[r2SCAN+rVV10] R-stacked 2L-MoS2 halfway along the sliding coordinate connecting the AbA BcB and AbA CaC states, under 2 GPa of vertical compressive stress, atomic planes lettered upward, capitals mark anions (remark: not checked against measurements): stacking energy (enthalpy) relative to AbA BcB = 25.49 meV per unit cell, interlayer spacing d (between the facing atomic planes) = 3.000 Å
[r2SCAN+rVV10] R-stacked 2L-WS2 halfway along the sliding coordinate connecting the AbA BcB and AbA CaC states, under 1 GPa of vertical compressive stress, atomic planes lettered upward, capitals mark anions (remark: not checked against measurements): stacking energy (enthalpy) relative to AbA BcB = 19.28 meV per unit cell, interlayer spacing d (between the facing atomic planes) = 3.117 Å
[optB86b-vdW] parallel bilayer of H-MoTe2 midway between AbA BcB and AbA CaC stacking, under 8 GPa of vertical compressive stress, atomic planes lettered upward, capitals mark anions (remark: not checked against measurements; sensitive to the choice of valence shells): stacking energy (enthalpy) relative to AbA BcB = 94.20 meV per unit cell, interlayer spacing d (between the facing atomic planes) = 2.980 Å